Simulation summary

Crystal	Symmetry	System	Functional	Result
rhombohedral ordered Hf0.75Ti0.25Te2	R-3m, No. 166	sheet, 3-layer	r2SCAN+D3(BJ)	nearest-neighbor distance averaged over all atoms 2.834 angstrom; height difference Δz between the highest and lowest atoms 17.42 angstrom; average layer-to-layer distance 6.936 angstrom
BaHfAs2	P63/mmc	(11-20) surface, 10.0 Å film	DFT (r2SCAN)	nearest-neighbor distance averaged over all atoms 2.784 angstrom; film thickness measured between the outermost atomic centers 8.904 angstrom; minimum interatomic distance 2.569 angstrom